Calculated properties

Crystal, Symmetry, System, Functional, Remark, Result
A-La2O3, -, "V_La, total magnetic moment 0 μB for q = -1 and 1 μB for q = -2, metastable configuration at q = -2", HSE06, a lower electronic state was found; one charge is never the lowest (negative U); one vibration describes it poorly; such values missed their lab check, "Huang Rhys factor (charge -1, from the geometry of charge -2) 44; effective phonon energy (charge -1, along the -1/-2 configuration coordinate) 60 meV; Huang Rhys factor (charge -2, from the geometry of charge -1) 130; effective phonon energy (charge -2, along the -1/-2 configuration coordinate) 24 meV"
"O-MoCl4*-bearing amorphous TiO2 surface with 4.1 OH per nm², made by O-H* + MoCl5 → O-MoCl4* + HCl", -, "H2 adsorbed, 1.46 nm² of surface per supercell", transition-state theory on HSE06-D3(BJ)//r²SCAN+rVV10, not checked against measurements; one patch of a glass that a learned potential made, Arrhenius activation energy of molecular desorption (250 °C) 0.02 eV; log10 of the rate constant of molecular desorption in s⁻¹ (150 °C) 12.9; log10 of the rate constant of molecular desorption in s⁻¹ (250 °C) 13.0; log10 of the rate constant of molecular desorption in s⁻¹ (350 °C) 13.0; log10 of the rate constant of molecular desorption in s⁻¹ (450 °C) 13.0
wurtzite GaN co-doped with Be (25% of cation sites) and Hf (25% of cation sites), -, "fully relaxed Ga24Be12Hf12N48 supercell, one special quasi-random structure", HSE06, not checked against measurements, static permittivity perpendicular to c (at fixed strain) 12.06; static permittivity along c (at fixed strain) 18.13
β-Si3N4, -, "O_i, total magnetization (μB): 0 for q = 0, 1 for q = -1", HSE06, one charge is never the lowest (negative U), transition level above valence band (0/-1) 2.53 eV; transition level below conduction band (0/-1) 3.24 eV
amorphous Al2O3 with 7.2 OH per nm², -, "reaction [C2H5S]* + Mo(CO)6 → [C2H5S]Mo(CO)5* + CO at a full inhibitor layer of ethanethiol (bound by EtSH + OH* → C2H5S* + H2O; 4.5 per nm²), 1.11 nm² cell, gas at 10 Pa", transition-state theory on optB88-vdW//r²SCAN+rVV10, not checked against measurements; one patch of a glass that a learned potential made; the slab has a lower form; with estimated vibrations, "log10 of the net rate per site in s⁻¹, ignoring competing reactions (150 °C) -7.4; log10 of the net rate per site in s⁻¹, ignoring competing reactions (250 °C) -5.9; log10 of the net rate per site in s⁻¹, ignoring competing reactions (350 °C) -4.9"
thiophene adsorbed on bare Cu(111), -, "coverage 1.14 per nm², intact", rev-vdW-DF2, -, shortest bond from adsorbate S to surface Cu 2.50 Å
(CH)_Se in free-standing monolayer InSe, -, -, r²SCAN+rVV10, not checked against measurements, "formation energy when neutral (from graphite, H2 gas and solid Se) 3.64 eV"
InGaZnO4 (amorphous), -, "In atom (bonded to 4 O; 3.37 Å from the defect) at an O vacancy (charge +2; the missing O was bonded to 2 In and 1 Ga; nearest metals Ga at 2.1 Å, In at 2.5 Å, In at 2.5 Å, Ga at 2.6 Å and Ga at 3.3 Å)", r2SCAN, "such values missed their lab check, which had only other elements; a learned potential made the glass; the sign means little, as η is near 1", quadrupole coupling C_Q of ¹¹⁵In 178 MHz; field-gradient asymmetry η 0.95
clean AlN(10-10) slab, -, "Cl atom (bonded to Al, and to Al of the surface; one of 2 alike) of intact adsorbed AlCl3, coverage 1.08 × 10¹⁴ cm⁻²", r²SCAN on r²SCAN+rVV10 geometries, "at best metastable, as a reacted form is lower", "Bader charge of Cl (ground state) -0.84 e; Bader charge of Cl (with the core hole, counting its charge) -0.06 e; adsorbate's gain of Bader electrons with the core hole (which overstates the charge transfer) 0.18"
Q³ α-cristobalite SiO2(101) surface (4.9 SiOH nm⁻²), -, "band of the Si-O stretch of O bonded to Hf and Si (mixed with the Hf-O stretch of O bonded to Hf and Si; one mode per cell) at the reacting site after the step Hf-O-H* + HfCl4 → Hf-O-HfCl3* + HCl (earlier: HfCl4 binds at O-H and loses Cl as HCl, then H2O replaces the grafted group's Cl with OH, releasing HCl (three times)), computational cell 1.6 nm² in area", r²SCAN+rVV10, such values missed their lab check in r2SCAN+rVV10; the product may have lower forms, harmonic wavenumber 1029 cm-1; harmonic wavenumber with D in place of H 1032 cm-1
Ta3N5, "Cmcm, No. 63", "Mo_Ta, 8f Wyckoff site, 6 N neighbours, mean distance 2.09 Å", HSE06, -, "distance from the Mo atom to its nearest neighbour, N (charge +1) 1.78 Å; displacement of the Mo atom from the lattice site (charge +1) 0.13 Å; distance from the Mo atom to its nearest neighbour, N (charge 0) 1.78 Å; displacement of the Mo atom from the lattice site (charge 0) 0.11 Å; distance from the Mo atom to its nearest neighbour, N (charge -1) 2.00 Å; displacement of the Mo atom from the lattice site (charge -1) 0.07 Å"
"shorted BaTiO3-based FeCAP (P4mm phase, (001) orientation) with Pt(001) electrodes", -, "17 cation-containing layers, TiO2 facing the electrodes, film at -2% equibiaxial strain, face-centred cubic Pt strained into registry with it, atomically abrupt, monodomain", LDA on r²SCAN+rVV10 geometries, "the same calculation in HSE06 missed its lab check; sensitive to the k-mesh; carriers spilled into the film in r2SCAN+rVV10, so barriers and fields reflect a pinned band edge, not the interface", electron barrier (interface that the polarization points away from) 0.37 eV; electron barrier (interface that the polarization points toward) -0.27 eV; hole barrier (interface that the polarization points away from) 1.43 eV; hole barrier (interface that the polarization points toward) 2.08 eV
gas-phase dissociative ionization e⁻ + SiCl2(OSiMe3) → SiCl2 + OSiMe3⁺ (rearranged) + 2 e⁻, -, -, ωB97M-V//ωB97X-D3(BJ), not checked against measurements, thermochemical threshold energy at 0 K 9.66 eV
cubic Sc2O3, Ia-3, "vacancy of O next to a vacancy of O, in its lowest form at each charge", r2SCAN, not checked against measurements, lowest principal value of the elastic dipole (positive if it expands the crystal) (charge 0) -0.9 eV; middle principal value of the elastic dipole (positive if it expands the crystal) (charge 0) -0.1 eV; highest principal value of the elastic dipole (positive if it expands the crystal) (charge 0) 1.9 eV
gas-phase electron-impact dissociative ionization VOBr + e⁻ → Br⁺ + VO + 2e⁻, -, -, PBE0-D3(BJ)//ωB97X-D3(BJ), not checked against measurements, thermochemical threshold energy at 0 K 15.45 eV
Ta, "Im-3m, No. 229", "shear plane (001), shear direction [100], remaining stresses zero", RPBE, the same calculation in r2SCAN missed its lab check, ideal shear strength (first peak of the true stress) 13.0 GPa
reaction [Co(H2O)6]²⁺ + CH2N5⁻ ⇌ [Co(CH2N5)(H2O)5]⁺ + H2O in aqueous solution, -, "ligand, in any protonation state: 5-aminotetrazolate", PBE0-D3(BJ)/SMD//B3LYP-D4 with no outer waters, the same calculation in ωB97M-V/SMD missed its lab check; the method's mean absolute error on like measurements is 8.8 log units, log10 of the binding constant at 25 °C 6.2
"hydroxylated m-HfO2(-111) surface (OH coverage: 2.3 nm⁻² terminal, 2.3 nm⁻² bridging)", -, "gain peak (mostly the C-O stretch of CO bonded to Mo; the lower in wavenumber of 2 such) in the infrared difference spectrum (after less before, reacting groups only, field normal to the surface, 20 cm-1 line width) of the step Mo(CO)6 → Mo(CO)5* + CO, computational cell 1.3 nm² in area", r²SCAN+rVV10, not checked against measurements; the product may have lower forms, "infrared intensity gained (per cell, as that of one line of the same height) 290 km/mol"
"H atom transfer from adsorbed W(OH)Cl4 to the Si-terminated (112) surface of tetragonal WSi2, leaving WOCl4*", -, -, harmonic transition-state theory on rev-vdW-DF2, "this method missed its lab check on barriers; the surface itself rearranges; only an estimate, as no saddle converged", log10 of the forward rate constant in s⁻¹ (200 °C) 5.7; log10 of the forward rate constant in s⁻¹ (300 °C) 7.0; log10 of the forward rate constant in s⁻¹ (400 °C) 7.9
the aqueous reaction NH2OH + W(O)2(OH)(OW(O)2(OH)) → W(O)2(OH)(ONH2) + W(O)2(OH)2, -, "undissociated molecules at 1 mol/L in pure water, no explicit solvent", LC-ωPBE-D3(BJ)/SMD//B3LYP-D4, checked against only a few measurements, Gibbs energy of reaction at 25 °C -19.9 kJ/mol
Ni2Al3, "P-3m1, No. 164", "H interstitial migration, over-barrier hopping only, direction not stated", r²SCAN + harmonic transition-state theory, not checked against measurements, ratio of deuterium's diffusivity to hydrogen's (100 °C) 0.73; ratio of deuterium's diffusivity to hydrogen's (400 °C) 0.74; ratio of deuterium's diffusivity to hydrogen's (800 °C) 0.73
pristine Mo(110), -, "reaction [C4H9S]* + Mo(CO)6 → [C4H9S]Mo(CO)5* + CO at a full inhibitor layer of butanethiol (bound by BuSH → C4H9S* + ½ H2; 5.9 per nm²), less one molecule per cell,, 1.54 nm² supercell, gas pressure 10 Pa", transition-state theory on optB88-vdW//r²SCAN+rVV10, "not checked against measurements; from a constrained structure, not a true saddle; with estimated vibrations", log10 of the rate constant of the reaction from the adsorbed state in s⁻¹ (250 °C) -14.3
CH3CH2CH2* dissociation to CH3CH2CH* + H* at the (211) surface of rhodium, -, -, rev-vdW-DF2, -, C-H distance in the transition state (breaking bond) 1.64 Å; magnitude of the transition state's imaginary frequency (rigid slab) 765 cm-1; net Bader charge on the adsorbate in the transition state -0.14 e; zero-point correction to the forward barrier -0.11 eV
gas-phase atomization of CaI to Ca + I, -, -, ωB97M-V//ωB97X-D3(BJ), not checked against measurements, bond dissociation energy at 0 K 2.59 eV